First-principles data

formula, space group, functional, result
InSc6As2Te3, No. 12, r2SCAN, reflectance (450 nm) 36 %; reflectance (550 nm) 34 %; reflectance (633 nm) 36 %; reflectance (650 nm) 36 %
WO2, No. 225, HSE06, sizes of the largest moments within atomic spheres (W) 1.12 μB
Sc2BaTe4, No. 63, r2SCAN+rVV10, "electrons per atom (filled shells, Ba 5p) 6.0; band centre from the valence band top (filled shells, Ba 5p) -13.31 eV; electrons per atom (filled shells, Sc 3d) 1.7; band centre from the valence band top (filled shells, Sc 3d) -2.38 eV; electrons per atom (filled shells, Te 5s) 1.8; band centre from the valence band top (filled shells, Te 5s) -10.70 eV"
V4Re, R-3m, r2SCAN, permittivity at 633 nm (ε1) 1.6; permittivity at 633 nm (ε2) 26